First-principles data

When H1 In1 O1 in Pmn21, No. 31 is calculated with HSE06, the calculated least direct gap is 1.39 eV.